First-principles data

Calculations on Hf(NMe2)4 adsorbed on AlN(0001), with OH on three in four of the top Al atoms and H2O on the rest (coverage 1.00 per nm², reacted: HfC8H26N4 (with H2 from the surface, on O), 1 C-H bond opened and 1 N-H bond formed) with ωB97M-V//r²SCAN+rVV10 (remark: not checked against measurements; the slab has an unscreened polarization field; the surface is metastable, as it has a lower form; other products may be lower) yield a reactive adsorption energy relative to the gas-phase molecule (negative = exothermic) of -2.23 eV. With rev-vdW-DF2//r²SCAN+rVV10, we obtain for SiMe3Cl adsorbed on hydroxylated α-Al2O3(0001), with 5.1 terminal OH and 5.1 bridging OH per nm² (coverage 0.73 per nm², reacted: split into SiC3H9 (on O) and Cl (on Al), 1 Si-Cl bond opened) (remark: not checked against measurements; other products may be lower) a reactive adsorption energy relative to the gas-phase molecule (negative = exothermic) of -1.36 eV. With r²SCAN+rVV10, we obtain for NF3 adsorbed on bare Ni(111) (coverage 1.20 per nm², reacted: split into NF (on Ni) and 2 × F (on Ni), 2 F-N bonds opened) (remark: this method missed its lab check; other products may be lower) a reactive adsorption energy relative to the gas-phase molecule (negative = exothermic) of -6.18 eV. Calculations on F2 adsorbed on Si0.5Ge0.5(100) terminated by OH at every dimer Si and H at every dimer Ge, on alternating sides of the row (coverage 0.82 per nm², reacted: split into 2 × F (on Si), 1 F-F bond opened) with r²SCAN+rVV10 in VASP (remark: not checked against measurements; one random arrangement of the alloy) yield a reactive adsorption energy relative to the gas-phase molecule (negative = exothermic) of -8.16 eV. Calculations on hexafluorobutadiene adsorbed on bare MgO(100) (coverage 0.71 per nm², reacted: split into C4F5 (on Mg and O) and F (on Mg), 1 C-F bond opened) with r²SCAN+rVV10 (remark: not checked against measurements; other products may be lower) yield a reactive adsorption energy relative to the gas-phase molecule (negative = exothermic) of -2.98 eV.